DFT results

Crystal & Case & Functional & Remark & Result \\
\hline
the gas-phase dissociative ionization e⁻ + CHCl2I → CCl2I⁺ + H + 2 e⁻ & - & r2SCAN-D4//ωB97X-D3(BJ) & - & thermochemical threshold E$_{th}$(0 K) 11.45 eV \\
clean TiN(100) & MoOCl4 adsorbed on a full inhibitor layer of ethanol (bound by EtOH → C2H5O* + ½ H2; 6.7 per nm²), 1.78 nm² periodic slab model & optB88-vdW//r2SCAN+rVV10 & not checked against measurements; the adsorbed precursor is ionized, so this holds only at about one per cell & molecular ΔE$_{ads}$ (negative for binding) -1.68 eV \\